crystal, symmetry, case, functional, remark, net spin moment [μB/atom]
NiGaO3 (nickel gallium oxide), -, "slab model of the (001) surface, ~9 Å thick ({0001} of the parent hexagonal lattice), outermost Ga replaced by Al", SCAN+rVV10, -, 0.20
BaVRuO6 (barium vanadium ruthenium oxide), "P312, trigonal", "(11-20) slab, 7.7 Å thick", r²SCAN+D3(BJ)-ATM, not the ground state, 0.11
U2CrN3 (uranium chromium nitride), "Immm, orthorhombic", "(010) slab, 7.4 Å thick", DFT (r2SCAN), doubtful, 0.68
CsEuS2 (cesium europium sulfide), "R-3m, rhombohedral", "(11-20) slab, 4.1 Å thick", SCAN+rVV10, -, 1.50
SrIrCoO6, P312, "(11-20) surface, 10.1 Å film", DFT (r2SCAN), "doubtful: the run may have ended in a false, metastable or unconverged electronic or spin state", 0.22
NbFeGe, Pnma, "(010) surface, 9.5 Å film", HSE12s, -, 0.91
intermetallic Co7Pt, "Immm, orthorhombic", -, DFT-PBEsol, -, 1.48
Fe5Si (iron silicide), "P4/mmm, tetragonal", -, hybrid DFT (HSE06), -, 2.22
FeW3, Fm-3m, -, rVV10, -, 0.44
intermetallic HoCu2In, "Fm-3m, cubic", -, DFT (r2SCAN), -, 0.93
Cs2ReFBr5, I4mm, "(100) surface, 14.9 Å film", DFT (r2SCAN), not the ground state, 0.33
intermetallic VFe2SnPb2, "Amm2, orthorhombic", -, GAM, -, 1.00
KFeAgF6, C2, "(100) surface, 8.8 Å film", DFT (r2SCAN), -, 0.44
YNiF5 (yttrium nickel fluoride), "C2/c, monoclinic", "(100) slab, 8.1 Å thick", r²SCAN+rVV10, not the ground state, 0.29
MnPdO4 (manganese palladium oxide), "C2/m, monoclinic", -, rVV10, not the ground state, 0.50
Gd2AgZn, P4/mmm, "(110) surface, 7.6 Å film", hybrid DFT (HSE06), -, 3.95
intermetallic Mn3Pt4Ni4, "Immm, orthorhombic", -, DFT (r2SCAN), -, 1.43
intermetallic Fe4CoPt2Ni, "P4mm, tetragonal", "(110) slab, 9.4 Å thick", DFT (r2SCAN), -, 1.97
Nb4CrN5 (niobium chromium nitride), "I4/m, tetragonal", "(100) slab, 10.3 Å thick", r²SCAN+rVV10, -, 0.35
MnCr2O8, P-3, -, r²SCAN+rVV10, -, 0.27
Fe10Si, -, "(100) film, about 10 Å thick, with Co for the outermost Fe", hybrid DFT (HSE06), -, 2.49
intermetallic TiPtIn, "P-62m, hexagonal", -, AM05, -, 0.08
CoNi2InSb (cobalt nickel indium antimonide), "P-6m2, hexagonal", "(11-20) slab, 8.2 Å thick", DFT (r2SCAN), -, 0.33
β-RbCrCl3, -, -, AM05, not the ground state, 0.80
HoOH, "F-43m, cubic", -, hybrid DFT (HSE06), -, 1.33
AgCrTe2 (silver chromium telluride), "R-3m, rhombohedral", -, MGGAC, -, 0.75
intermetallic Zr2TiGa2, "P4/mbm, tetragonal", "(100) slab, 10.5 Å thick", r²SCAN+D3(BJ)-ATM, -, 0.48
SrLaZn2Si2, -, "(11-20) film, about 8 Å thick (on the ordered crystal's own axes), with Gd for the outermost La", DFT-PBEsol, -, 0.60
Mn2Ga2Ge (manganese gallium germanide), "P-3m1, trigonal", -, DFT-PBEsol, -, 0.75
intermetallic FeCoPdNi, "P4mm, tetragonal", "(110) slab, 7.2 Å thick", hybrid DFT (HSE06), -, 1.62
CaLaCo4P4 (calcium lanthanum cobalt phosphide), "P4/mmm, tetragonal", "(101) slab, 3.5 Å thick", HSEsol, -, 0.50
PbMn2O6, P-31m, "(11-20) surface, 7.4 Å film", DFT (r2SCAN), not the ground state, 0.44